Simulation summary

1. SiMe3Cl adsorbed on α-cristobalite SiO2(101) with 4.9 F per nm², coverage 0.61 per nm², intact: rev-vdW-DF2//r²SCAN+rVV10 (remark: not checked against measurements) adsorption energy (negative if bound) -0.37 eV